We ran a collision-limit estimate on ωB97M(2)//PBE0-D3(BJ) on the gas-phase reaction Cr(CO)5(NCMe) → Cr(CO)5 + MeCN (NCMe: acetonitrile) (remark: not checked against measurements) and found that its upper bound on log10(k∞/s⁻¹) at 200 °C is 2.2, its upper bound on log10(k∞/s⁻¹) at 300 °C is 5.0 and its upper bound on log10(k∞/s⁻¹) at 400 °C is 6.9.
We ran r2SCAN on Pca2₁ Hf₀.₇₅Zr₀.₂₅O₂ with 3.12% Sr on cation sites, compensated by vacancies on 1.56% of O sites (mechanically free, single SQS configuration Hf₂₃Zr₈SrO₆₃, uniform polarization flip, spacer layers turn polar and polar layers turn into spacers) (remark: not checked against measurements; another path to the same state is lower) and found that its polarization switching barrier is 71.9 meV per formula unit.